Cd(0001)/Si-terminated La2SiO5(010) interface
functional: r2SCAN+rVV10 with HSE06 band edges
electron barrier: 2.21 eV

film of cubic ThN(100) on hexagonal InN(10-10)
functional: r2SCAN+rVV10 with HSE06 band edges
remark: this method failed a lab check: a barrier's change between two metals on one substrate
electron barrier: -0.625 eV
hole barrier: 1.31 eV

Au(111)/YAlO3(100) interface
functional: r2SCAN+rVV10 with HSE06 band edges
electron barrier: 3.95 eV

film of bcc Li(111) on orthorhombic RuGa2(001), fit 2
functional: r2SCAN+rVV10 with HSE06 band edges
remark: this method failed a lab check: a barrier's change between two metals on one substrate
electron barrier: 0.873 eV
hole barrier: -0.284 eV

I4/mmm WSi2(110) on R3m InSe(0001)
functional: r2SCAN+rVV10 with HSE06 band edges
remark: this method failed a lab check: a barrier's change between two metals on one substrate
electron barrier: -0.0644 eV
hole barrier: 1.19 eV

ZrSe3 monolayer supported on IrO2(110)
functional: r2SCAN+rVV10 with HSE06 band edges
remark: the sheet didn't stay whole; this method failed a lab check: a barrier's change between two contacts, against spectra
electron barrier: 0.391 eV
hole barrier: 0.833 eV

Fm-3m Au(111) on P63/mmc BaAgSb(0001)
functional: r2SCAN+rVV10 with HSE06 band edges
remark: this method failed a lab check: a barrier's change between two metals on one substrate
electron barrier: 0.804 eV
hole barrier: -0.449 eV

Hf2Si/SiGe(110) interface
functional: r2SCAN with HSE06 band edges
electron barrier: 0.562 eV
hole barrier: 0.472 eV

film of pyrite-type CuS2(100) on orthorhombic PbZrO3(001)
functional: r2SCAN+rVV10 with HSE06 band edges
remark: this method failed a lab check: a barrier's change between two metals on one substrate
electron barrier: 3.15 eV
hole barrier: 0.382 eV

film of 1T-PdTe2(0001) on cubic HfO2(111)
functional: r2SCAN+rVV10 with HSE06 band edges
remark: this method failed a lab check: a barrier's change between two metals on one substrate
electron barrier: 2.36 eV
hole barrier: 3.07 eV

Sb/InP(110) interface
functional: r2SCAN with HSE06 band edges
remark: this method failed a lab check: a barrier's change between two contacts on one III–V crystal; this method failed a lab check: a barrier's change between two nitrides or other such compounds on Si or Ge
electron barrier: 0.379 eV
hole barrier: 0.957 eV

Er3Si5/AlGaSb2(001) interface
functional: r2SCAN with HSE06 band edges
remark: this method failed a lab check: a barrier's change between two contacts on one III–V crystal; this method failed a lab check: a barrier's change between two nitrides or other such compounds on Si or Ge; 4f levels left out
electron barrier: 0.368 eV
hole barrier: 0.480 eV

film of rhombohedral Ti5Al2C3(0001) on TiO2(112) (I4_1/amd)
functional: r2SCAN+rVV10 with HSE06 band edges
remark: this method failed a lab check: a barrier's change between two metals on one substrate
electron barrier: 0.168 eV
hole barrier: 3.42 eV

Pt(001)/Ta2O5(110) interface
functional: r2SCAN+rVV10 with HSE06 band edges
electron barrier: 2.28 eV
measured: Pt on Ta2O5: Schottky barrier for electrons = 0.7 eV (film, in Pt/Ta2O5/HfO2-x/Ti memristor stack)

film of bcc Nb(110) on monoclinic YTaO4(010)
functional: r2SCAN+rVV10 with HSE06 band edges
remark: this method failed a lab check: a barrier's change between two metals on one substrate
electron barrier: 1.21 eV
hole barrier: 4.43 eV

Imm2 Cu2SnTe3(101) on Pnma BiCuS2(001)
functional: r2SCAN+rVV10 with HSE06 band edges
remark: this method failed a lab check: a barrier's change between two metals on one substrate
electron barrier: 0.0261 eV
hole barrier: 1.18 eV